Q: What does PBE0-D3(BJ)//ωB97X-D3(BJ) give for the gas-phase dissociative electron attachment e⁻ + SiCl3(Me-amd) → SiCl3⁻ + Me-amd (Me-amd: N,N'-dimethylacetamidinato) (remark: not checked against measurements)?
A: The thermochemical threshold at 0 K is 1.40 eV.